{"formula": "a-SiO2 with an OH site density of 4.1 sites/nm²", "case": "reaction O-[C3H9Si]* + HfCp(NMe2)3 → O-Hf(C5H5)(NMe2)2* + [C3H9Si]NMe2 (HfCp(NMe2)3 = (cyclopentadienyl)tris(dimethylamido)hafnium) at a full inhibitor layer of (dimethylamino)trimethylsilane (bound by SiMe3(NMe2) + H* → SiC3H9* + C2H7N; 2.8 per nm²), less one molecule per cell,, 1.45 nm² cell", "xc": "r2SCAN+rVV10", "remark": "not checked against measurements; one patch of a glass that a learned potential made; the slab has a lower form", "transition-state energy (relative to the separated reactants) [eV]": 1.81, "activation barrier (from the adsorbed state) [eV]": 2.58, "reaction energy (from the separated reactants to the adsorbed products) [eV]": 0.71, "reaction energy (from the separated reactants to the separated products) [eV]": -0.23}
{"formula": "amorphous Si3N4 film surface with NH2 and NH site densities of 4.3 and 4.3 nm⁻², respectively", "case": "reaction N-H* + HfCp2Cl2 → N-Hf(C5H5)2Cl* + HCl (HfCp2Cl2 = dichlorobis(cyclopentadienyl)hafnium) at a full inhibitor layer of acetic acid (bound by AcOH + NH2* → C2H3O2* + NH3; 4.3 per nm²), less one molecule per cell,, 1.16 nm² cell", "xc": "rev-vdW-DF2//r2SCAN+rVV10", "remark": "not checked against measurements; its edge-sharing tetrahedra may be unusually reactive; one patch of a glass that a learned potential made; the slab has a lower form", "transition-state energy (relative to the separated reactants) [eV]": 2.15, "activation barrier (from the adsorbed state) [eV]": 3.08, "shift of the transition-state energy by the inhibitor (inhibited less uninhibited surface, each at its best site) [eV]": 2.10, "reaction energy (from the separated reactants to the separated products) [eV]": 1.07}
{"formula": "a-HfO2 with an OH site density of 6.7 sites/nm²", "case": "reaction O-H* + Ru(tmm)(CO)3 → O-Ru(CO)3(tmm·H)* (Ru(tmm)(CO)3 = tricarbonyl(trimethylenemethane)ruthenium) at a full inhibitor layer of butylphosphonic acid (bound by BuPO3H2 + OH* → PC4H10O3* + H2O; 3.3 per nm²), 1.19 nm² cell", "xc": "HSE06-D3(BJ)//r2SCAN+rVV10", "remark": "not checked against measurements; a higher saddle may lie on the way; from a constrained structure, not a true saddle; one patch of a glass that a learned potential made", "transition-state energy (relative to the separated reactants) [eV]": 2.25, "activation barrier (from the adsorbed state) [eV]": 2.86, "shift of the transition-state energy by the inhibitor (inhibited less uninhibited surface, each at its best site) [eV]": 1.85}
{"formula": "W (110), bare", "case": "reaction MoCl5 → MoCl4* + Cl* at a full inhibitor layer of 1-hexene (bound by BuCHCH2 → C6H11* + ½ H2; 3.4 per nm²), less one molecule per cell,, 1.48 nm² cell", "xc": "rev-vdW-DF2//r2SCAN+rVV10", "remark": "not checked against measurements; an unconfirmed saddle; the inhibitors move aside, over an unknown barrier", "transition-state energy (relative to the separated reactants) [eV]": -2.29, "activation barrier (from the adsorbed state) [eV]": 0.10, "shift of the transition-state energy by the inhibitor (inhibited less uninhibited surface, each at its best site) [eV]": 3.85}
{"formula": "Ru (0001), bare", "case": "reaction [C5H9O2]* + Ru(tmm)(CO)3 → [C5H9O2]Ru(tmm)(CO)2* + CO (Ru(tmm)(CO)3 = tricarbonyl(trimethylenemethane)ruthenium) at a full inhibitor layer of pivalic acid (bound by tBuCOOH → C5H9O2* + ½ H2; 3.8 per nm²), 1.57 nm² cell", "xc": "optB88-vdW//r2SCAN+rVV10", "remark": "not checked against measurements; from a constrained structure, not a true saddle", "transition-state energy (relative to the separated reactants) [eV]": 2.84, "activation barrier (from the adsorbed state) [eV]": 3.61}
{"formula": "a-Al2O3 with an OH site density of 7.2 sites/nm²", "case": "reaction Mo(CO)6 → Mo(CO)5* + CO at a full inhibitor layer of ethanethiol (bound by EtSH + OH* → C2H5S* + H2O; 4.5 per nm²), less one molecule per cell,, 1.11 nm² cell", "xc": "r2SCAN+rVV10", "remark": "not checked against measurements; one patch of a glass that a learned potential made; the slab has a lower form", "transition-state energy (relative to the separated reactants) [eV]": 0.51, "activation barrier (from the adsorbed state) [eV]": 1.20, "reaction energy (from the separated reactants to the adsorbed products) [eV]": 0.26, "reaction energy (from the separated reactants to the separated products) [eV]": 0.26}